tetragonal ordered Ta₀.₃₇₅Nb₀.₆₂₅ in P4/mmm was studied in r2SCAN meta-GGA, where its cell length a equals 3.306 Å, its cell parameter along the c axis equals 13.21 Å, its density equals 11.59 g cm⁻³ and its average nearest-neighbor distance equals 2.855 Å.
cubic HfPdAgAl in F4̄3m (lattice fixed to that of HfPdAgIn) was studied in HSE06 hybrid DFT, where its theoretical band gap Eg equals 0.00 eV.
Within DFT-LDA, tetragonal Zr₂Al in I4/mcm is found to have a density of states within about 0.2 eV of the Fermi energy of 1.188 states/eV per atom.
Within r2SCAN meta-GGA, orthorhombic LaRhC₂ in Amm2 is found to have a theoretical band gap Eg of 0.00 eV.